DFT results

tetragonal CsRh$_{2}$As$_{2}$ (I4/mmm, no. 139) by r2SCAN => average Bader charge of Cs 0.74 e, average Bader charge of Rh -0.19 e, average Bader charge of As -0.18 e
ScNi2Zn4 (I4/mmm) by r2SCAN => average Bader charge of Sc 1.55 e, average Bader charge of Ni -0.32 e, average Bader charge of Zn -0.23 e
CdC4N2H4Cl2 (C2/m) by r²SCAN+rVV10 => average Bader charge of Cd 1.23 e, average Bader charge of C 0.55 e, average Bader charge of N -1.31 e, average Bader charge of H 0.13 e, average Bader charge of Cl -0.68 e
trigonal Cs$_{3}$Sb$_{2}$Br$_{3}$Cl$_{6}$ (P$\bar{3}$m1, no. 164) by r²SCAN+rVV10 => average Bader charge of Cs 0.88 e, average Bader charge of Sb 1.59 e, average Bader charge of Br -0.65 e, average Bader charge of Cl -0.64 e